Computed values

When the band of the C-C stretch of CH bonded to two C (mixed with the bend of CH bonded to two C; skeletal bend at Si bonded to C and three O; the 3rd highest in wavenumber of 4 such; one mode per cell) at the reacting site after the step O-H* + SiPh(OMe)3 → O-SiPh(OMe)2* + MeOH on α-cristobalite SiO2(101) with a single-silanol density of 4.9 nm⁻² (supercell cross-section 1.6 nm²) is calculated with rev-vdW-DF2 (remark: the product may have lower forms), the mean length of the stretching bonds is 1.405 Å.
We ran HSE06 on r²SCAN geometries on a Ga atom (bonded to 4 O; to 5 O without the defect; 1.98 Å from the defect) at an O vacancy (charge +2; the missing O was bonded to 1 Ga and 2 Zn; nearest metals Ga at 2.0 Å, Zn at 2.1 Å, Zn at 2.7 Å, Ga at 3.1 Å and Ga at 3.1 Å) in amorphous InGaZnO4 generated with a cooling rate of 3 K/ps (remark: such values missed their lab check; a learned potential made the glass; the structure isn't a minimum in HSE06; includes a lasting rearrangement of the glass) and found that its quadrupole coupling C_Q of ⁷¹Ga is 30.1 MHz.